DFT results

Formula; Space group; Case; Method; Remark; Result
Pd2Pt4Ge3; Amm2; +2% uniaxial strain along [010], other dimensions held; optB86b-vdW; -; electronic density of states near the Fermi level (within about 0.2 eV) 0.241 states/eV per atom
Zr4MnPd3; P4/mmm; -; BEEF-vdW; -; electronic density of states near the Fermi level (within about 0.2 eV) 0.942 states/eV per atom
B2 MgLa; -; -; r²SCAN+SOC; -; "electronic density of states near the Fermi level (within about 0.2 eV) 1.021 states/eV per atom; average Fermi velocity 3.433 10⁵ m/s"
Ca8Co; Fm-3m; -1.5% uniaxial strain along [110]; r²SCAN+rVV10; doubtful; electronic density of states near the Fermi level (within about 0.2 eV) 0.755 states/eV per atom
MgLa2Co2; Cmmm; +2.4% uniaxial strain along [001], other dimensions held; DFT (PBEsol); -; "electronic density of states near the Fermi level (within about 0.2 eV) 1.142 states/eV per atom; electron spin polarization in an energy window around EF -27.14 %; max. atomic spin moment ms 0.896 μB; elastic strain energy 2.449 meV atom⁻¹; uniaxial stress (tension positive) 1.717 GPa"
vanadium ditelluride; R3m; at 1 GPa; r²SCAN+D3(BJ); -; "electronic density of states near the Fermi level (within about 0.2 eV) 0.283 states/eV per atom; average Fermi velocity 2.027 10⁵ m/s; electron spin polarization in an energy window around EF 57.54 %; max. atomic spin moment ms 1.186 μB"
HfPd2In; P4/mmm; -0.8% biaxial strain in the (001) plane; HSEsol+SOC; -; "electronic density of states near the Fermi level (within about 0.2 eV) 0.325 states/eV per atom; average Fermi velocity 5.593 10⁵ m/s; elastic strain energy 1.306 meV atom⁻¹; half-trace of the in-plane stress tensor (compression negative) -1.729 GPa"
TiTaIrNi5; Pmm2; -; HSE12; doubtful; electronic density of states near the Fermi level (within about 0.2 eV) 0.190 states/eV per atom
Ta2AuAl; I4/mmm; -; DFT (PBEsol); -; "electronic density of states near the Fermi level (within about 0.2 eV) 0.559 states/eV per atom; average Fermi velocity 4.672 10⁵ m/s; Hill shear modulus 54.35 GPa; VRH-averaged elastic modulus E 149.1 GPa; c11 226.3 GPa; c12 216.1 GPa"
Ba2Au4Zn3Ga; P-4m2; +4.5% biaxial strain in the (001) plane; DFT (PBEsol); -; "electronic density of states near the Fermi level (within about 0.2 eV) 0.375 states/eV per atom; half-trace of the in-plane stress tensor (compression negative) 2.664 GPa"
C40 TaSi2; P6422; +2% uniaxial strain along [11-20], other dimensions held; HSE06 hybrid DFT; -; electronic density of states near the Fermi level (within about 0.2 eV) 0.253 states/eV per atom
CoFe7; Fm-3m; on the lattice of CoCu7; DFT (PBEsol); doubtful; "electronic density of states near the Fermi level (within about 0.2 eV) 1.838 states/eV per atom; electron spin polarization in an energy window around EF 27.04 %; max. atomic spin moment ms 1.658 μB"
Co2ZrSi2; I4/mmm; -1.5% biaxial strain in the (100) plane; v2-sregTM; -; electronic density of states near the Fermi level (within about 0.2 eV) 0.484 states/eV per atom
B2 lanthanum antimonide; -; -; vdW-DF-cx; -; "electronic density of states near the Fermi level (within about 0.2 eV) 0.905 states/eV per atom; average Fermi velocity 3.421 10⁵ m/s"
ZrVTi2Si4; Pmmm; -; r²SCAN+rVV10; -; electronic density of states near the Fermi level (within about 0.2 eV) 0.500 states/eV per atom
W3Cr2; P4/mmm; -; DFT (PBEsol); -; electronic density of states near the Fermi level (within about 0.2 eV) 0.603 states/eV per atom
MoRu8; I4/mmm; -; BEEF-vdW; -; electronic density of states near the Fermi level (within about 0.2 eV) 1.177 states/eV per atom
MAX-phase Mo2GaC; -; +1.5% uniaxial strain along [11-20]; r²SCAN+rVV10; -; electronic density of states near the Fermi level (within about 0.2 eV) 0.540 states/eV per atom
Ru2Ni3Al3Si2; Amm2; +3% biaxial strain in the (001) plane; HISS; -; "electronic density of states near the Fermi level (within about 0.2 eV) 0.179 states/eV per atom; elastic strain energy 26.85 meV atom⁻¹; half-trace of the in-plane stress tensor (compression negative) 11.38 GPa"
CoPdAs; P4/nmm; on the lattice of CoCuAs; DFT-LDA; -; electronic density of states near the Fermi level (within about 0.2 eV) 0.328 states/eV per atom
Y3Tl; Pm-3m; -; HISS; -; "electronic density of states near the Fermi level (within about 0.2 eV) 1.487 states/eV per atom; average Fermi velocity 2.519 10⁵ m/s; Hill shear modulus 18.57 GPa; VRH-averaged elastic modulus E 48.70 GPa; c11 63.12 GPa; c12 33.01 GPa"
LaZnGa; Imma; -; rev-vdW-DF2; -; electronic density of states near the Fermi level (within about 0.2 eV) 0.522 states/eV per atom
WFe3Si2; P4/mmm; at 12 GPa; r²SCAN+rVV10; -; electronic density of states near the Fermi level (within about 0.2 eV) 0.382 states/eV per atom
Fe3CoN4; P-43m; +1% biaxial strain in the (001) plane; LAK; -; electronic density of states near the Fermi level (within about 0.2 eV) 0.375 states/eV per atom